GGA-PBEsol predicts that the band of the Si-O stretch of O bonded to Hf and Si (mixed with the Hf-O stretch of O bonded to Hf and Si; one mode per cell) at the reacting site after the step Hf-O-H* + ZnEt2 → Hf-O-ZnEt* + C2H6 (earlier: HfCl4 binds at O-H and loses Cl as HCl, then H2O replaces the grafted group's Cl with OH, releasing HCl (three times)) on α-cristobalite SiO2(101) with 4.9 single silanols per nm² (1.6 nm² cell) (remark: not checked against measurements; another conformer than in r2SCAN+rVV10; the product may have lower forms) has an IIR per cell (E ⊥ surface) of 260 km/mol.

GGA-PBEsol predicts that an isolated Re adatom on Mo(110) (remark: the same calculation in r2SCAN+rVV10 missed its lab check on metal adatoms) has an energy of adsorption from the free atom (negative for stable adsorption) of -7.275 eV.

r2SCAN+rVV10 gives substitutional strontium on the gallium site in Al1 Ga1 Sb2 (space group P-4m2) (ordered phase of the alloy) a strontium Bader net charge at a total defect charge of 0 of 1.39 e and a strontium Bader net charge at a total defect charge of -1 of 1.40 e.

HSE06 ΔSCF gives an O atom (bonded to 1 Si at 1.58 Å and 1 Al at 1.77 Å with an angle of 148°; 3.0 Å from the defect's centre; 0.2 Å into the amorphous Al2O3 from the interface) at a Si dangling bond (backed by two Si and one O) with P in place of the Si (charge -2; 0.5 Å into the Si from the interface) in a stack of Al2O3/Si(001) interface (remark: atoms' shifts narrowly missed their lab check; one small model of the interface; includes a wider rearrangement of the stack; the defect has rebonded away from its first site) an O 1s binding energy shift with respect to the same atom without the defect of -2.02 eV.

r²SCAN predicts that an O vacancy near the interface of amorphous ZrO2 on amorphous Al2O3 (0.1 Å into the amorphous Al2O3 from interface 1, at a site bonded to 2 Al + 1 Zr) (remark: one site in one model; a metastable level in HSE06; the glass itself may hold the carrier; includes a wider rearrangement of the stack; not converged with the cell's size; a lower structure may be missing; the same calculation in HSE06 missed its lab check) has an ε(+2/+1) − E_VBM, a-ZrO2 of 3.93 eV.

r2SCAN+rVV10 predicts that Sc-substituted polar orthorhombic HfO2 with Sc on 12.5% of cation sites and 3.12% of the O sites vacant to compensate it (εxx = εyy = -2% referred to the polar phase's (001) plane, this phase's own lowest-energy orientation, one SQS realization, Hf28Sc4O62) has an average Bader charge of Sc of 2.12 e, an average Bader charge of Hf of 2.72 e and an average Bader charge of O of -1.36 e.

r2SCAN+rVV10 gives clean monoclinic HfO2(-111) substrate after CF adsorption (coverage 0.76 per nm², reacted: split into C (on Hf and O) and F (on Hf), 1 C-F bond opened) (remark: not checked against measurements; other products may be lower) a reactive adsorption energy E_ads vs. gas-phase adsorbate (more negative = stronger binding) of -3.98 eV.

r2SCAN-D4//rev-vdW-DF2 gives solid Mg(thf)(C5H5)2 (molecular crystal, space group C2/c, 2 formula units per primitive cell) (remark: the same calculation in rev-vdW-DF2 missed its lab check on differences between like compounds) a sublimation energy excluding zero-point and thermal contributions of 123.8 kJ mol⁻¹, a molar enthalpy of sublimation at T = 298 K of 116.8 kJ mol⁻¹ and a D4 dispersion correction to the static sublimation energy of 61.7 kJ mol⁻¹.

B3LYP-D4/C-PCM predicts that cleavage of Si(SiH3)2(OH)-H at the Si-H bond by HF in the presence of H3O⁺ in aqueous solution, as a model of silicon (associative route in 1 M pre-associated etchant with 3 extra explicit solvent waters) (remark: this method missed its lab check) has a free energy difference at 25 °C between the two points that fix the ωB97M-V barrier (upper minus lower) of 78.1 kJ mol⁻¹.

optB88-vdW//rev-vdW-DF2 gives H2O adsorbate on Al/Cu-terminated η2-CuAl(001) slab (axes b < c < a) (remark: the same calculation in rev-vdW-DF2 missed its lab check on binding energies) a ΔG of adsorption at 200 °C and a pressure of 10 Pa, harmonic adsorbate model of 0.36 eV, a ΔG of adsorption at 300 °C and a pressure of 10 Pa, harmonic adsorbate model of 0.58 eV and a ΔG of adsorption at 400 °C and a pressure of 10 Pa, harmonic adsorbate model of 0.80 eV.

RPBE//rev-vdW-DF2 predicts that SiH3CH3 on iPr-dad-precovered Ni/Si-terminated NiSi(111) (0.6 iPr-dad/nm²) (1.54 nm² cell, iPr-dad: 1,4-diisopropyl-1,4-diazabutadiene) (remark: the same calculation in rev-vdW-DF2 missed its lab check on clean surfaces; an adsorbed state may be short-lived) has a ΔE_ads (negative for stable adsorption) of 0.17 eV.

r²SCAN predicts that a Zn atom (bonded to 4 O; 2.44 Å from the defect) at interstitial H (charge +1; as a hydroxyl; nearest metals Zn at 2.4 Å, Zn at 2.4 Å, In at 2.6 Å, Ga at 2.7 Å and In at 2.9 Å) in a-InGaZnO (In:Ga:Zn = 5:1:6) (remark: not checked against measurements; a learned potential made the glass; without the cell's charged background, about 0.2 eV higher per unit of positive charge; with the core hole its sign may differ) has an initial-state Zn 1s binding energy relative to the average for zinc in the defect-free film of 0.57 eV and a Zn 1s binding energy shift in the initial-state approximation, relative to the same atom without the defect of 0.62 eV.

r2SCAN+rVV10 gives a parallel bilayer of H-WTe2 on HfS2 with its upper layer shifted 5/12 of the cell's long diagonal from AbC CaC stacking (sites lettered from the bottom, anions in capitals, strained to a common lattice, AbC AbA is at 1/3) (remark: not checked against measurements; rough, as the gap is nearly or fully closed) an energy relative to AbC AbA stacking of 9.20 meV per unit cell, a spacing of the atomic planes bounding the van der Waals gap of 3.352 Å and a dipole potential step (upper vacuum relative to lower vacuum) of 282.8 mV.

r2SCAN with HSE06 band edges predicts that Nb on Al's site in Ga3AlP4 (space group P-43m) (an ordered alloy, with the pure elements as reservoirs) (remark: not checked against measurements) has a defect formation enthalpy with the Fermi energy at midgap of 2.00 eV and a defect charge state q (EF at midgap) of 0.00 e.

optB88-vdW//rev-vdW-DF2 gives the conversion of adsorbed Hf(NH)Br4 to adsorbed Hf(HBr)NBr3 on the Hf/N-terminated HfN(100) surface (remark: the same calculation in rev-vdW-DF2 missed its lab check; no saddle was found on the path) a ΔE_max of the proposed path vs. adsorbed reactant of 2.28 eV.

HSE predicts that a defect pair of substitutional tungsten on the hafnium site and substitutional nitrogen on the oxygen site in Hf1 O4 Zr1 (space group Pc) (polar orthorhombic phase, Hf and Zr in alternate (001) planes, charge -1, spin 1, on the O site with 2 Hf and 2 Zr at a mean 2.19 Å, about C1 symmetry, nucleus: Zr with 7 O at 2.04 to 2.25 Å, 3.44 Å from the atom with the most spin) (remark: not checked against measurements) has a ⁹¹Zr nuclear quadrupole coupling constant (NQCC) of 18.3 MHz and a nuclear quadrupole coupling asymmetry η of 0.87.

rev-vdW-DF2 predicts that the reaction Ti(N(CH3)2)2Cl2* → Ti(N(CH3)2)2Cl* + Cl* on Al-terminated Al3Ti(110) precovered with 17.1 Al per nm² (1.4 nm² cell) (remark: this method missed its lab check on clean surfaces' barriers) has an activation barrier relative to the adsorbed reactant of 0.35 eV, a transition-state energy relative to the gas-phase reactant of -0.47 eV and a transition-state energy relative to that on the clean surface, both referenced to the gas phase of 1.18 eV.

LC-ωPBE-D3(BJ)/SMD//B3LYP-D4 gives Si-H bond oxidation by H2SO5 in water (SiGe cluster model SiH2(GeH3)-H) (3 additional explicit water molecules, 1 M preassociated etchant, single-step oxidation) (remark: this method missed its lab check) a G(reactant complex) − G(separated reactants) at 25 °C of 28.9 kJ mol⁻¹, a Gibbs energy of activation Δ‡G from separate reactants (T = 25 °C, making Si–O and H–O, breaking Si–H and O–O, transferring 2 H) of 160.2 kJ mol⁻¹ and a Gibbs energy ΔG of the post-reactive complex relative to the reactants at infinite separation (25 °C) of -407.6 kJ mol⁻¹.

HSE gives Mg on Si's site next to a vacancy of Si in 4H-SiC (space group P63mc) (on the quasi-cubic site of Si and the quasi-cubic site of Si, net spin 0 μB at charge 0 and 1 μB at charge -1, in a metastable form at charge -1) (remark: the same atoms are lower as another defect; the spin is unsure; may be a broken-symmetry spin state; from an extrapolated curve; such barriers missed their lab check, and real ones can be far lower) a classical hole capture barrier at charge -1 from the configuration coordinate diagram of 0.98 eV.

r2SCAN on HSE06 geometries gives a substitutional chromium impurity in diamond (C) (charge 0, spin 1, about Td symmetry, nucleus: Cr with 12 C at 1.78 to 2.57 Å, part of the defect and with the most spin) (remark: not checked against measurements) a ⁵³Cr quadrupole coupling constant of 0.00 MHz.

HSE06 on r2SCAN geometries predicts that an O atom (bonded to 2 In and 2 Zn; 2.98 Å from the defect) at an O vacancy with one H 2.2 Å away (charge -1; as H on metal; the missing O was bonded to 1 In, 1 Ga and 1 Zn; the metals nearest to the vacant site are In at 1.6 Å, Ga at 1.7 Å, Zn at 2.5 Å, Zn at 2.7 Å and Ga at 3.7 Å) in amorphous InGaZnO4 (remark: such values missed their lab check; a learned potential made the glass; metals trap two of the electrons, and in HSE06 such forms are almost never as stable as charge +1; the sign means little, as η is near 1) has a ¹⁷O quadrupolar coupling constant C_Q of -1.09 MHz.

PBEsol (partly with r2SCAN force constants) + T-matrix and Boltzmann transport gives interstitial Pt in wurtzite AlN (space group P63mc) (neutral, 1e20 defects/cm³) (remark: the same calculation in r2SCAN missed its lab check) a lattice thermal conductivity perpendicular to the c axis at 300 K of 67.0 W/m-K and a c-axis lattice thermal conductivity κL at 300 K of 76.0 W/m-K.

HSE predicts that As on O's site in monoclinic ZrO2 (space group P21/c) (on the O site with 3 Zr neighbours at a mean 2.09 Å, net spin 0 μB at charge +7 and 1 μB at charge +6) (remark: it has rearranged away from the named sites; one charge is never the lowest (negative U); an unsure charge correction) has a transition level (7+/6+) above Ev of 2.45 eV and a transition level (7+/6+) below Ec of 2.84 eV.

r²SCAN predicts that an O atom (bonded to 3 In and 1 Zn; 2.50 Å from the defect) at an O vacancy (charge 0; the missing O was bonded to 2 In and 2 Zn; nearest metals Zn at 1.6 Å, Zn at 1.8 Å, In at 1.8 Å, In at 2.5 Å and Zn at 3.7 Å) in amorphous In-Ga-Zn oxide (In:Ga:Zn = 3:1:1) (remark: such values missed their lab check; a learned potential made the glass) has a ¹⁷O quadrupolar coupling constant C_Q of -2.32 MHz and an asymmetry parameter of the nuclear quadrupole interaction of 0.85.